Ti₅Re₃OsPd in Pm; DFT (r2SCAN); E_form: -0.60 eV/atom
Cs2MgIr8Al5Ge2 in I4/mmm; r2SCAN+rVV10; average volume per atom: 17.9 Å^3/atom
(102)-oriented BeGa₂Te₄ surface in I4̄; r2SCAN+rVV10; surface energy γ: 0.55 J/m^2
Rh₃Ge₂ in P3̄m1; DFT (r2SCAN); average volume per atom: 15.0 Å^3/atom